Computed values

We ran PBEsol on rescaled r2SCAN geometries on an unsupported (111) film with a thickness of 2.99 nm, made of Al in Fm-3m, cubic (13 monolayers) (remark: this method missed its lab check on elements' work functions) and found that its workfunction ϕ is 4.09 eV.

We ran rev-vdW-DF2 on Ni/Si-terminated NiSi(111) with an adlayer of H atoms (periodic surface cell of 1.16 square nanometres) and found that its work function Φ at 18.1 nm⁻² is 4.86 eV and its average net Bader charge on each adsorbate at 18.1 nm^-2 is -0.47 e.

We ran rev-vdW-DF2 on an adlayer of NH2 on Si-terminated tetragonal WSi2(112) (1.24 nm² cell) (remark: the surface itself rearranges) and found that its work function Φ at 13.7 nm⁻² is 2.30 eV, its average net Bader charge on each adsorbate at 13.7 nm^-2 is -0.77 e, its work function Φ at 16.1 nm⁻² is 2.32 eV and its average net Bader charge on each adsorbate at 16.1 nm^-2 is -0.76 e.

When the Si-terminated ZrSi2(021) surface with an adsorbed layer of atomic hydrogen (lattice constants c < a < b) (periodic surface cell of 0.92 square nanometres) is calculated with rev-vdW-DF2 (remark: at best metastable in rev-vdW-DF2), the work function Φ at 21.8 nm⁻² is 4.62 eV and the average net Bader charge on each adsorbate at 21.8 nm^-2 is -0.61 e.